First-principles data

the aqueous cleavage of the Si-O bond of Si(OH)3-OAs(OH)2 (a cluster model of arsenic-doped oxide) by HO2⁻ (keeping its O-O bond), 3 further explicit waters, etchant at 1 mol/L, associative path by ωB97M-V/SMD//B3LYP-D4 (remark: this method missed its lab check) => ΔG of the reactant complex vs. separated reactants (25 °C) -11.9 kJ/mol, Gibbs free energy of the first transition state (Si-O bond formation) relative to the separated reactants at 25 °C 25.6 kJ/mol, Gibbs free energy of the intermediate (adduct) relative to the separated reactants at 25 °C 9.6 kJ/mol, Gibbs energy of the Si–O cleavage transition state (TS2) at 25 °C measured from the reactants at infinite separation 27.4 kJ/mol, product-complex free energy at 25 °C, referenced to the free reactants -6.8 kJ/mol
Si–Ge oxidation by HO2⁻(aq) in SiGe modeled as the SiH2(GeH3)-GeH3 cluster, microsolvated with 1 extra H2O, 1 mol·L⁻¹ etchant, oxidation in several steps by DLPNO-CCSD(T)/CBS//B3LYP-D4 plus ωB97M-V/SMD solvation (remark: this method missed its lab check; with so few waters the separated reactants lie too high, so the etchant seems too reactive) => ΔG of the reactant complex vs. separated reactants (25 °C) 30.6 kJ/mol, Gibbs free energy of the first transition state (Si-O bond formation) relative to the separated reactants at 25 °C 36.6 kJ/mol, Gibbs free energy of the intermediate (adduct) relative to the separated reactants at 25 °C 1.9 kJ/mol, TS2 free energy at 25 °C referenced to infinitely separated reactants (Ge-O bond making, Si-Ge and O-O bond breaking) 24.6 kJ/mol, product-complex free energy at 25 °C, referenced to the free reactants -425.8 kJ/mol
the aqueous cleavage of the Si-N bond of Si(NH2)2(OH)-N(SiH3)2 (a cluster model of silicon nitride) by HF2⁻ with NH4⁺, 3 further explicit waters, etchant at 1 mol/L, its parts already together, associative path by ωB97M-V/C-PCM//B3LYP-D4 (remark: this method missed its lab check) => ΔG of the reactant complex vs. separated reactants (25 °C) 20.8 kJ/mol, Gibbs free energy of the first transition state (Si-F bond formation) relative to the separated reactants at 25 °C 40.5 kJ/mol, relative Gibbs energy of intermediate 1 (adduct, 25 °C, separated reactants = 0) -10.6 kJ/mol, Gibbs energy ΔG at 25 °C of transition state 2 (2 hydrogen transfers) referenced to infinitely separated reactants 33.0 kJ/mol, Gibbs free energy of the second intermediate (adduct) relative to the separated reactants at 25 °C -5.2 kJ/mol, Gibbs energy of the third activated complex (Si-F bond forming) minus the summed Gibbs energies of the individual reactants at 25 °C 24.2 kJ/mol
Si–N bond-breaking reaction between OH⁻ and a cluster mimicking silicon nitride (SiF3-NHSi(NH2)3) under aqueous conditions, 1 M etchant, 3 more waters treated explicitly, associative channel by PBE0-D3(BJ)/SMD//B3LYP-D4 (remark: this method missed its lab check) => ΔG of the reactant complex vs. separated reactants (25 °C) 13.4 kJ/mol, Gibbs free energy difference ΔG at 25 °C of transition state 1 (Si-O formation accompanied by H transfer) with respect to the sum of the isolated reactants 35.9 kJ/mol, relative Gibbs energy of intermediate 1 (adduct, 25 °C, separated reactants = 0) -63.9 kJ/mol, Gibbs free energy of the second transition state (H transfer) relative to the separated reactants at 25 °C -10.8 kJ/mol, Gibbs free energy of the second intermediate (adduct) relative to the separated reactants at 25 °C -16.6 kJ/mol, Gibbs free energy of the third intermediate (adduct) relative to the separated reactants at 25 °C -29.2 kJ/mol
F⁻-induced Ga–N bond scission in the GaN model cluster GaF2(H2O)-NHGa(OH)2(H2O) in water, 1 M etchant, 3 more waters treated explicitly, bond from the metal to the incoming group forms first by r2SCAN-D4/SMD//B3LYP-D4 (remark: this method missed its lab check; includes the metal's uptake of water; the metal may hold too few waters; forms with a further bridge, which can be much lower, were left out) => ΔG of the reactant complex vs. separated reactants (25 °C) -20.6 kJ/mol, Gibbs free energy of the first transition state (Ga-F bond formation) relative to the separated reactants at 25 °C -6.2 kJ/mol, intermediate free energy referenced to the free reactants (bond not yet broken, entering group other than water bonded to the metal, 25 °C) -27.8 kJ/mol, Gibbs energy of the Ga–N cleavage transition state (TS2) at 25 °C measured from the reactants at infinite separation 31.3 kJ/mol, product-complex free energy at 25 °C, referenced to the free reactants -37.7 kJ/mol
rupture of the Sc-N linkage in the ScCl2(H2O)-NHSc(OH)2(H2O) cluster (a model of ScN) by H2O2 with its O-O bond intact, in water, 1 M etchant, 3 more waters treated explicitly, bond from the metal to the incoming group forms first by ωB97M-V/C-PCM//B3LYP-D4 (remark: this method missed its lab check; includes the metal's uptake of water; the metal may hold too few waters; forms with a further bridge, which can be much lower, were left out) => ΔG of the reactant complex vs. separated reactants (25 °C) -107.0 kJ/mol, Gibbs free energy of the first transition state (Sc-O bond formation) relative to the separated reactants at 25 °C -104.8 kJ/mol, G_rel of the 1st intermediate (intact bond, new metal-bound group other than H2O, T = 25 °C, referenced to separated reactants) -136.7 kJ/mol, Gibbs free energy change at 25 °C from the separated reactants to the second intermediate, with the bond intact and a new non-water ligand on the metal center -141.4 kJ/mol, product-complex free energy at 25 °C, referenced to the free reactants -206.9 kJ/mol
the aqueous cleavage of the Ge-O bond of Ge(OH)F2-OSiH3 (a cluster model of SiGe's oxide) by OH⁻, 3 further explicit waters, etchant at 1 mol/L, associative path by LC-ωPBE-D3(BJ)/SMD//B3LYP-D4 (remark: this method missed its lab check) => ΔG of the reactant complex vs. separated reactants (25 °C) -21.9 kJ/mol, Gibbs free energy of the first transition state (Ge-O bond formation) relative to the separated reactants at 25 °C -9.7 kJ/mol, relative Gibbs energy of intermediate 1 (adduct, 25 °C, separated reactants = 0) -15.4 kJ/mol, Gibbs energy ΔG at 25 °C of transition state 2 (2 hydrogen transfers) referenced to infinitely separated reactants -11.4 kJ/mol, Gibbs free energy of the second intermediate (adduct) relative to the separated reactants at 25 °C -87.8 kJ/mol, Gibbs energy of the third activated complex (Ge-O bond forming) minus the summed Gibbs energies of the individual reactants at 25 °C -57.6 kJ/mol
aqueous WO2(OH)-OWO2OH + H3PO4 reaction (W–O cleavage, WO3 cluster model), no extra explicit H2O, [etchant] = 1 M, pathway where the new group coordinates to the metal first by ωB97M-V/SMD//B3LYP-D4 (remark: this method missed its lab check; includes the metal's uptake of water; the metal may hold too few waters; forms with a further bridge, which can be much lower, were left out) => ΔG of the reactant complex vs. separated reactants (25 °C) -3.6 kJ/mol, Gibbs free energy of the first transition state (W-O bond formation) relative to the separated reactants at 25 °C 2.5 kJ/mol, G_rel of the 1st intermediate (intact bond, new metal-bound group other than H2O, T = 25 °C, referenced to separated reactants) -17.6 kJ/mol, G_rel(TS2) at 25 °C (W–O bond making, isolated reactants = 0) -3.4 kJ/mol, Gibbs free energy change at 25 °C from the separated reactants to the second intermediate, with the bond intact and a new non-water ligand on the metal center -16.0 kJ/mol, product-complex free energy at 25 °C, referenced to the free reactants 14.2 kJ/mol
reaction of H3PO4 in water that breaks the Si-O bond of Si(CH2CH2CF3)(CH3)2-OSiH3 (cluster model of a silylated oxide or low-k film), with 3 extra water molecules treated explicitly, 1 mol L⁻¹ etchant, direct pathway involving no adduct by r2SCAN-D4/SMD//B3LYP-D4 (remark: this method missed its lab check) => ΔG of the reactant complex vs. separated reactants (25 °C) 20.9 kJ/mol, relative free energy of the TS (Si-O formation, Si-O cleavage and 3 H transfers, separated reactants = 0, 25 °C) 103.6 kJ/mol, product-complex free energy at 25 °C, referenced to the free reactants 13.8 kJ/mol
the aqueous cleavage of the Si-O bond of SiF3-OAl(OH)3⁻ (a cluster model of a silicate of Al) by water (helped by H3PO4), 3 further explicit waters, etchant at 1 mol/L, associative path by r2SCAN-D4/SMD//B3LYP-D4 (remark: this method missed its lab check; includes the metal's uptake of water; the metal may hold too few waters; forms with a further bridge, which can be much lower, were left out) => ΔG of the reactant complex vs. separated reactants (25 °C) -12.4 kJ/mol, Gibbs free energy difference ΔG at 25 °C of transition state 1 (Si-O formation accompanied by H transfer) with respect to the sum of the isolated reactants 14.8 kJ/mol, relative Gibbs energy of intermediate 1 (adduct, 25 °C, separated reactants = 0) -11.2 kJ/mol, Gibbs energy ΔG at 25 °C of transition state 2 (2 hydrogen transfers) referenced to infinitely separated reactants -9.5 kJ/mol, Gibbs free energy of the second intermediate (adduct) relative to the separated reactants at 25 °C -16.0 kJ/mol, Gibbs energy of the third activated complex (Si-O bond forming) minus the summed Gibbs energies of the individual reactants at 25 °C 15.4 kJ/mol
aqueous H2O2 with F⁻ oxidizing the Ge-Ge bond of the germanium model cluster Ge(OH)3-GeH3, 3 additional explicit water molecules, 1 M preassociated etchant, stepwise oxidation by ωB97M-V/SMD//B3LYP-D4 (remark: this method missed its lab check) => ΔG of the reactant complex vs. separated reactants (25 °C) 11.4 kJ/mol, Gibbs free energy difference ΔG at 25 °C of transition state 1 (Ge-O formation accompanied by H transfer) with respect to the sum of the isolated reactants 50.3 kJ/mol, Gibbs free energy of the intermediate (adduct) relative to the separated reactants at 25 °C 49.4 kJ/mol, product-complex free energy at 25 °C, referenced to the free reactants -353.2 kJ/mol
aqueous cleavage of the Si-O bond of Si(OH)3-OB(OH)3⁻ (a cluster model of borosilicate glass) by F⁻ with NH4⁺, associative mechanism, 3 additional explicit waters, preformed etchant complex at 1 mol/L by r2SCAN-D4/SMD//B3LYP-D4 (remark: this method missed its lab check) => ΔG of the reactant complex vs. separated reactants (25 °C) -6.8 kJ/mol, Gibbs free energy of the first transition state (Si-F bond formation) relative to the separated reactants at 25 °C 38.7 kJ/mol, relative Gibbs energy of intermediate 1 (adduct, 25 °C, separated reactants = 0) 30.0 kJ/mol, Gibbs free energy of the second intermediate (adduct) relative to the separated reactants at 25 °C 32.1 kJ/mol, free energy at 25 °C of the third activated complex (cleavage of the Si-O bond) with the separated reactants taken as zero 39.7 kJ/mol, product-complex free energy at 25 °C, referenced to the free reactants 18.4 kJ/mol
acid hydrolysis with H3O⁺ of the Si–H bond of Si(SiH3)2F–H, a Si cluster model, in water, 1 M etchant, 3 more waters treated explicitly, associative channel by ωB97M-V/SMD//B3LYP-D4 (remark: this method missed its lab check; probably too high, as the hydronium must stay beside the bond) => ΔG of the reactant complex vs. separated reactants (25 °C) 35.3 kJ/mol, Gibbs free energy of the intermediate (adduct) relative to the separated reactants at 25 °C 60.3 kJ/mol, Gibbs free energy of TS2 (Si–H cleavage and 2 H transfers) relative to the separated reactants at 25 °C 109.1 kJ/mol, product-complex free energy at 25 °C, referenced to the free reactants -34.1 kJ/mol
oxidation of the Ge-H bond of GeH(SiH3)2-H (SiGe cluster model) by H2O2(aq) with NH3(aq), concerted oxidation pathway, 3 extra explicit waters, 1 mol L⁻¹ pre-associated etchant by r2SCAN-D4/SMD//B3LYP-D4 (remark: this method missed its lab check) => ΔG of the reactant complex vs. separated reactants (25 °C) 29.4 kJ/mol, relative Gibbs energy of the TS referenced to separated reactants (Ge-O forms, H-O forms, Ge-H breaks, O-O breaks, H transfers, 25 °C) 99.0 kJ/mol, product-complex free energy at 25 °C, referenced to the free reactants -324.3 kJ/mol
water-induced splitting of the Si–N linkage of SiF3-NHSiH3 (a molecular model of silicon nitride) in aqueous media, 1 extra explicit H2O, pure water, associative mechanism by LC-ωPBE-D3(BJ)/SMD//B3LYP-D4 (remark: this method missed its lab check) => ΔG of the reactant complex vs. separated reactants (25 °C) 18.7 kJ/mol, Gibbs free energy of the first transition state (Si-O bond formation) relative to the separated reactants at 25 °C 24.0 kJ/mol, relative Gibbs energy of intermediate 1 (adduct, 25 °C, separated reactants = 0) 12.7 kJ/mol, Gibbs energy ΔG at 25 °C of transition state 2 (2 hydrogen transfers) referenced to infinitely separated reactants 55.6 kJ/mol, Gibbs free energy of the second intermediate (adduct) relative to the separated reactants at 25 °C -21.1 kJ/mol, product-complex free energy at 25 °C, referenced to the free reactants -43.8 kJ/mol
HF-mediated Si–N bond cleavage in the Si(NH2)2(OH)-NHSiH3 cluster model of SiN_x in water, 1 extra explicit H2O, 1 M etchant, associative mechanism by ωB97M-V/SMD//B3LYP-D4 (remark: this method missed its lab check) => ΔG of the reactant complex vs. separated reactants (25 °C) 5.2 kJ/mol, Gibbs free energy of the first transition state (Si-F bond formation) relative to the separated reactants at 25 °C 13.1 kJ/mol, relative Gibbs energy of intermediate 1 (adduct, 25 °C, separated reactants = 0) -55.4 kJ/mol, Gibbs energy ΔG at 25 °C of transition state 2 (2 hydrogen transfers) referenced to infinitely separated reactants 21.4 kJ/mol, Gibbs free energy of the second intermediate (adduct) relative to the separated reactants at 25 °C -3.8 kJ/mol, free energy at 25 °C of the third activated complex (cleavage of the Si-N bond) with the separated reactants taken as zero 4.1 kJ/mol
Si–O bond cleavage in water of the SiON model cluster Si(NH2)2(OH)–OSiH3 by OH⁻ accompanied by N(CH3)4⁺, associative mechanism, 3 additional explicit waters, preformed etchant complex at 1 mol/L by ωB97M-V/SMD//B3LYP-D4 (remark: this method missed its lab check) => ΔG of the reactant complex vs. separated reactants (25 °C) -2.9 kJ/mol, Gibbs free energy of the first transition state (Si-O bond formation) relative to the separated reactants at 25 °C 44.9 kJ/mol, Gibbs free energy of the intermediate (adduct) relative to the separated reactants at 25 °C 10.7 kJ/mol, Gibbs energy of the Si–O cleavage transition state (TS2) at 25 °C measured from the reactants at infinite separation 36.0 kJ/mol, product-complex free energy at 25 °C, referenced to the free reactants -5.5 kJ/mol
the aqueous cleavage of the Si-O bond of SiF-O at a corner of the prism Si6O9, on the edge between its two triangles, whose other corners bear H (a cluster model of SiO2) by HF2⁻, 3 further explicit waters, etchant at 1 mol/L, associative path by r2SCAN-D4/SMD//B3LYP-D4 (remark: this method missed its lab check) => ΔG of the reactant complex vs. separated reactants (25 °C) 28.1 kJ/mol, Gibbs free energy of the first transition state (Si-F bond formation) relative to the separated reactants at 25 °C 35.7 kJ/mol, relative Gibbs energy of intermediate 1 (adduct, 25 °C, separated reactants = 0) 5.0 kJ/mol, free energy of the second transition state (Si–F bond formation and hydrogen transfer) with respect to the isolated reactants at 25 °C 14.2 kJ/mol, Gibbs free energy of the second intermediate (adduct) relative to the separated reactants at 25 °C 5.7 kJ/mol, Gibbs free energy of the third intermediate (adduct) relative to the separated reactants at 25 °C -4.0 kJ/mol
aqueous oxidation of the Si-H bond of Si(SiH3)2(OH)-H (a cluster model of silicon) by peracetic acid with HF, 3 additional explicit water molecules, 1 M preassociated etchant, stepwise oxidation by ωB97M-V/SMD//B3LYP-D4 (remark: this method missed its lab check) => ΔG of the reactant complex vs. separated reactants (25 °C) 15.2 kJ/mol, relative Gibbs energy of intermediate 1 (adduct, 25 °C, separated reactants = 0) 57.9 kJ/mol, Gibbs energy ΔG at 25 °C of transition state 2 (4 hydrogen transfers) referenced to infinitely separated reactants 62.2 kJ/mol, Gibbs free energy of the second intermediate (adduct) relative to the separated reactants at 25 °C 35.2 kJ/mol, Gibbs energy of the third transition state relative to the separated reactants (H-O forms, Si-H breaks, O-O breaks and 3 H transfers, 25 °C) 107.7 kJ/mol, product-complex free energy at 25 °C, referenced to the free reactants -436.5 kJ/mol
NH2O⁻ attack on a SiH(OH)2-GeH3 cluster representing SiGe with Si–Ge bond rupture in aqueous medium, 1 M etchant, 3 more waters treated explicitly, associative channel by PBE0-D3(BJ)/SMD//B3LYP-D4 (remark: this method missed its lab check) => ΔG of the reactant complex vs. separated reactants (25 °C) -30.6 kJ/mol, Gibbs free energy of the first transition state (Si-O bond formation) relative to the separated reactants at 25 °C 15.3 kJ/mol, relative Gibbs energy of intermediate 1 (adduct, 25 °C, separated reactants = 0) -5.7 kJ/mol, Gibbs energy of the Si–Ge cleavage transition state (TS2) at 25 °C measured from the reactants at infinite separation -1.7 kJ/mol, G(INT2) − G(separated reactants) at 25 °C (bond broken, new group on the center) -39.2 kJ/mol, TS3 free energy referenced to the free reactants (H transfer, 25 °C) -29.3 kJ/mol
the aqueous oxidation of the Si-H bond of SiH(SiH3)2-H (a cluster model of silicon) by H2O2, 1 further explicit water, etchant at 1 mol/L, multistep oxidation by DLPNO-CCSD(T)/CBS//B3LYP-D4 plus ωB97M-V/SMD solvation (remark: this method missed its lab check) => ΔG of the reactant complex vs. separated reactants (25 °C) 31.6 kJ/mol, Gibbs free energy of the first transition state (Si-O bond formation) relative to the separated reactants at 25 °C 152.2 kJ/mol, Gibbs free energy of the intermediate (adduct) relative to the separated reactants at 25 °C 148.0 kJ/mol, TS2 free energy at 25 °C referenced to infinitely separated reactants (H-O bond making, Si-H and O-O bond breaking) 161.7 kJ/mol, product-complex free energy at 25 °C, referenced to the free reactants -395.5 kJ/mol
Si–Ge oxidation by HO2⁻(aq) in SiGe modeled as the Si(OH)3-Ge(SiH3)3 cluster, reactants plus 3 explicit H2O, etchant conc. 1 M, multistep oxidative route by PBE0-D3(BJ)/SMD//B3LYP-D4 (remark: this method missed its lab check) => ΔG of the reactant complex vs. separated reactants (25 °C) -2.8 kJ/mol, Gibbs free energy of the first transition state (Si-O bond formation) relative to the separated reactants at 25 °C 29.3 kJ/mol, relative Gibbs energy of intermediate 1 (adduct, 25 °C, separated reactants = 0) 2.2 kJ/mol, Gibbs energy of the Si–Ge cleavage transition state (TS2) at 25 °C measured from the reactants at infinite separation -3.1 kJ/mol, G(INT2) − G(separated reactants) at 25 °C (bond broken, new group on the center) -49.2 kJ/mol, G_rel(TS3) referenced to separated reactants, Ge-O bond making and O-O bond breaking, 25 °C -7.9 kJ/mol
the aqueous oxidation of the In-As bond of In(OH)2(H2O)-AsH2 (a cluster model of InAs) by H2O2, no further explicit waters, etchant at 1 mol/L, multistep oxidation by ωB97M-V/C-PCM//B3LYP-D4 (remark: this method missed its lab check; includes the metal's uptake of water; the metal may hold too few waters) => ΔG of the reactant complex vs. separated reactants (25 °C) -0.3 kJ/mol, Gibbs energy of I1 relative to the free reactants, with the bond whole and no new non-water group on the metal once the oxidant has split, at 25 °C -199.7 kJ/mol, ΔG(Int2) relative to separated reactants at 25 °C, with intact bond and no new group except water on the metal following oxidant splitting -226.0 kJ/mol, Gibbs energy of the third activated complex (In-O bond forming) minus the summed Gibbs energies of the individual reactants at 25 °C -218.3 kJ/mol, Gibbs energy of the third intermediate relative to the separated reactants (with the bond whole and a new group other than water on the metal after the oxidant has split, 25 °C) -239.5 kJ/mol, ΔG‡ of TS4 (In–As bond scission) measured from the separated reactants at 25 °C -221.6 kJ/mol
Ge-Si bond oxidation in an aqueous medium with H2SO5 as the oxidizing agent (SiGe represented by a GeH2(OH)-SiH3 cluster), 3 additional explicit water molecules, 1 M preassociated etchant, stepwise oxidation by ωB97M-V/C-PCM//B3LYP-D4 (remark: this method missed its lab check) => ΔG of the reactant complex vs. separated reactants (25 °C) 5.3 kJ/mol, Gibbs energy of the uncleaved intermediate referenced to infinitely separated reactants at 25 °C 74.7 kJ/mol, Gibbs energy of the second transition state relative to the separated reactants (Ge-O forms, Ge-Si breaks, O-O breaks and H transfer, 25 °C) 82.5 kJ/mol, product-complex free energy at 25 °C, referenced to the free reactants -444.9 kJ/mol